First-principles data

crystal; space group; method; N(E_F) with SOC [per eV per atom]
Al4 Au2 Sc1; Pnma, orthorhombic; DFT-r2SCAN; 0.26